| Crystal | Symmetry | Case | Method | Result |
|---|---|---|---|---|
| TlSeO<sub>2</sub>F | P2<sub>1</sub>/m, No. 11 | keeping the KSeO<sub>2</sub>F lattice | DFT (r2SCAN) | hole mass (harmonic mean over directions) 1.606 m_e |
| Na<sub>2</sub>SnSeTe | P2<sub>1</sub>/m, No. 11 | - | DFT (r2SCAN) | mean electron effective mass 0.30 m_e |
| AgAlO<sub>2</sub> | P6<sub>3</sub>/mmc, No. 194 | applied [0001]–[11-20] shear of +6.75% | r2SCAN0 | calculated smallest direct gap 5.297 eV |
| Al$_{4}$IrNiCo$_{2}$ | Pmm2 | - | DFT-PBEsol | density 8.236 g/cm³; mean distance to the nearest neighbour 2.459 Å; lattice constant a 2.893 Å; lattice constant b 4.082 Å; lattice constant c 8.138 Å; mean distance from the Ir site to its 14 nearest neighbours 2.690 Å |